{"compound": "InP:Hg (F-43m, [Hg] = 1.2×10²¹ cm⁻³, 6.25% of the In sublattice)", "system": "periodically repeated neutral impurity, at the pure host's r2SCAN+rVV10 lattice constants, SOC not included", "method": "r2SCAN", "remark": "not checked against measurements", "Fermi level below the valence band edge [eV]": 0.241, "Fermi level below the conduction band edge [eV]": 1.191}
{"compound": "pristine AlN(10-10)", "system": "ordered monolayer of the thiol C2H6S (R-SH → RS* + H*, R = ethyl, H* on a surface anion), 2.59 molecules/nm², 2 per cell", "method": "optB88-vdW on rev-vdW-DF2 geometries", "remark": "this kind of calculation missed its lab check; such changes were mostly too negative", "change in work function on coating (the step in the vacuum level, with no band bending) [eV]": -0.79}
{"compound": "homogeneous gas reaction of Ir(CH2CHCH2)(CO)2 with N2O yielding IrO(CH2CHCH2)(CO)2 and N2 by transfer of an oxygen atom", "method": "PW6B95-D3(BJ)//ωB97X-D3(BJ)", "remark": "the same calculation in ωB97M-V missed its lab check on transition metals' reaction enthalpies", "reaction enthalpy at 298 K [kJ/mol]": -32.2}
{"compound": "InGaZnO4 (amorphous, quench rate = 3 K/ps)", "system": "O atom (neighbours Zn at 1.88 Å (which has 4 O), Zn at 1.93 Å (4 O), Zn at 2.11 Å (4 O), In at 2.13 Å (3 O); 2.5 Å from the defect) at an O vacancy (charge 0; the missing O was bonded to 2 In and 2 Zn; nearest metals In at 1.9 Å, In at 1.9 Å, Zn at 2.2 Å, Zn at 2.3 Å and Ga at 3.4 Å)", "method": "r²SCAN with a full core hole", "remark": "such values missed their lab check; a learned potential made the glass", "shift of the onset of the O K-edge absorption (relative to the same atom without the defect) [eV]": -0.25, "shift of the centroid of the O K-edge absorption (relative to the same atom without the defect) [eV]": -0.04}
{"compound": "In_4/CH3–Si(111) (one CH3 on each top-layer Si atom)", "system": "lowest total energy among the structures sampled, no cluster-surface reaction", "method": "PBEsol", "remark": "the same calculation in r2SCAN+rVV10 missed its lab check", "binding energy per atom against isolated adatoms (positive if bound) [eV]": 1.22, "energy to detach one atom as an isolated adatom [eV]": 2.00, "binding energy per atom against free atoms (positive if bound) [eV]": 1.44, "energy to split into adsorbed clusters of 2 and 2 atoms [eV]": 2.20}
{"compound": "pristine cobalt (0001) substrate", "system": "surface Co atom (bonded to 9 Co, and to Si of the adsorbate; 0.1 Å below the adsorbate-free surface's top heavy atom; one of 3 alike) beside reacted SiBr4 (split into BrSi (on Co) and 3 × Br (on Co)), adsorbate coverage of 1.19 per nm²", "method": "RPBE ΔSCF on r²SCAN+rVV10 geometries", "remark": "its lab check passed, but had no case like this; other products may be lower; about the mean of a spin-split line", "core-level Co 2p3/2 binding-energy shift (relative to the substrate's own line) [eV]": -0.02}
{"compound": "Si3H8 adsorbed at Co/Si-terminated CoSi(100) with 1.3 nm⁻² of pre-adsorbed iPr-amd", "system": "1.56 nm² cell, iPr-amd: N,N'-diisopropylacetamidinate", "method": "optB88-vdW//rev-vdW-DF2", "remark": "the same calculation in rev-vdW-DF2 missed its lab check on clean surfaces; an adsorbate has partly split; an adsorbed state may be short-lived; it may split as it lands", "adsorption energy (negative if bound) [eV]": -2.94}
{"compound": "α-cristobalite SiO2(101) with 4.9 single silanols per nm²", "system": "reaction Sn-O-H* + ZrCl4 → Sn-O-ZrCl3* + HCl (next cycle's ligand exchange; following O-H* + SnCl4 → O-SnCl3* + HCl and then O-SnCl3* + H2O → O-SnCl2(OH)* + HCl and then O-SnCl2(OH)* + H2O → O-SnCl(OH)2* + HCl and then O-SnCl(OH)2* + H2O → O-Sn(OH)3* + HCl; the grafted Sn is bonded to one O and one OH of the surface), 1.63 nm² cell", "method": "r²SCAN+rVV10", "remark": "this method missed its lab check on barriers; a lower path may exist; the starting surface has a lower form", "activation barrier (from the adsorbed state) [eV]": 1.05, "transition-state energy (relative to the separated reactants) [eV]": -0.76, "reverse barrier (from the adsorbed products) [eV]": 0.01, "overall barrier (largest rise from any state to a later one, desorption included) [eV]": 1.46}